Simulation summary

hybrid DFT (HSE06) gives orthorhombic CdAg2SiSe4 in Pmn21, orthorhombic a calculated bandgap of 1.46 eV.